At the DFT (r2SCAN) level, Ac3HfO8Rb3 (R-3m, #166) shows an ab-plane hole mass of 0.97 m₀ and a hole effective mass along c of 4.5 m₀.
At the DFT (r2SCAN) level, Cd3Gd3Rh2 (P-62m, #189) shows a number of 5d electrons per gadolinium atom in filled states of 2.3, a normalized first moment of the occupied Gd 5d projected density of states about EF of -2.11 eV, a number of 4f electrons per gadolinium atom in filled states of 7.0, a normalized first moment of the occupied Gd 4f projected density of states about EF of -5.24 eV, a number of 4d electrons per rhodium atom in filled states of 8.5 and a normalized first moment of the occupied Rh 4d projected density of states about EF of -2.22 eV.
According to DFT (r2SCAN), TiTa6Mo2 (C2/m) has a shortest Ta–Mo distance of 2.73 Å and a shortest Ti–Mo distance of 2.82 Å.
According to r2SCAN+rVV10, C18H48GeSi4 (R3, #146) has an enthalpy of formation of -0.18 eV per atom.
According to hybrid DFT (HSE06), LiPtF5 (C2/c) has a calculated smallest direct gap of 2.68 eV, a calculated Eg (with SOC) of 2.73 eV and a calculated direct band gap with SOC of 2.73 eV.
According to r2SCAN+rVV10, Er6CoBr10 (P-1) has a site-projected moment m(Co), neglecting 4f moments of -0.29 μB.
According to DFT (r2SCAN), CaAl2Si2O7(OH)2·H2O (Pna21) has an energy offset between the first and second valence bands of 0.00 eV.
According to r2SCAN+rVV10, Cl8Ga2Pt (C2/m, #12) has an enthalpy of formation of -1.14 eV per atom.
At the DFT (r2SCAN) level, Au2NbAl (P4/mmm) shows a real part ε1 of the complex permittivity for 633 nm light of 5.0 and an absorptive part ε2 of the complex permittivity for 633 nm light of 18.
At the DFT (r2SCAN) level, Cu3Te2 (P-421m, #113) shows an EFG Vzz (Te) of 8.08 ×10²¹ V/m² and an EFG asymmetry (Te) of 0.49.
At the r2SCAN+rVV10 level, CuC5NH3I4 (P-1) shows a number of 3d electrons per copper atom in filled states of 9.8, a Cu 3d-band center vs. VBM (occupied states) of -1.46 eV, a number of 2p electrons per carbon atom in filled states of 2.5, a C 2p-band center vs. VBM (occupied states) of -6.08 eV, a number of 2p electrons per nitrogen atom in filled states of 3.4 and a N 2p-band center vs. VBM (occupied states) of -5.91 eV.
According to DFT (r2SCAN), CoRu2Al3 (P4/mmm) has an EFG Vzz (Co) of -2.71 ×10²¹ V/m², an EFG asymmetry (Co) of 0.90, a size of the Co NMR quadrupolar coupling CQ of 27.5 MHz, a highest Co NQR frequency of 5.39 MHz, an EFG Vzz (Ru) of -0.72 ×10²¹ V/m² and an EFG asymmetry (Ru) of 0.70.